First-principles data

Formula, Symmetry, Functional, γ_surf [J m⁻²]
(11̄0) La₈Sc₇RhO₂₄ surface, P1̄, r2SCAN, 1.31
(112̄) Ta₁₁MoSi₂₄ surface, C2, r2SCAN, 2.09